Simulation summary

Within r2SCAN meta-GGA, an In atom (bonded to 6 O; 3.97 Å from the defect) at interstitial H (charge -1; as H on metal; nearest metals In at 1.8 Å, In at 1.9 Å, In at 2.9 Å, In at 3.0 Å and Ga at 3.7 Å) in amorphous In-Ga mixed oxide with a molar In-to-Ga ratio of 2:1 (remark: such values missed their lab check, which had only other elements; a learned potential made the glass; usually not the lowest form at this charge) is found to have a ¹¹⁵In NMR quadrupolar coupling parameter C_Q of 247 MHz and a η (EFG) of 0.60.